Simulation summary

RPBE gives a Ni7Ge3(010) slab (Cmmm) (remark: on (010), next to Ni) a barrier to splitting gaseous H2O in RPBE of 1.08 eV, a barrier to splitting adsorbed H2O in RPBE of 1.25 eV and a transition-state energy for splitting H2O in RPBE of 1.08 eV.
RPBE gives the (001) surface of ScPt5Ga2 (I4/mmm) (remark: on (001), O next to Ga, H to Pt) a barrier to splitting gaseous H2O in RPBE of 0.48 eV, a barrier to splitting adsorbed H2O in RPBE of 0.70 eV, a transition-state energy for splitting H2O in RPBE of 0.48 eV and an energy of H2O's fragments side by side in RPBE of -0.14 eV.
RPBE gives the (100) surface of Cr8Se13 (C2/m) (remark: on (100), next to Se) a barrier to splitting gaseous H2O in RPBE of 1.61 eV and a transition-state energy for splitting H2O in RPBE of 1.61 eV.
RPBE gives a Zr3Pb2C2(0001) slab (R-3m) (remark: on (0001), next to Pb) a barrier to splitting gaseous H2O in RPBE of 1.84 eV, a transition-state energy for splitting H2O in RPBE of 1.84 eV and an energy of H2O's fragments side by side in RPBE of 1.49 eV.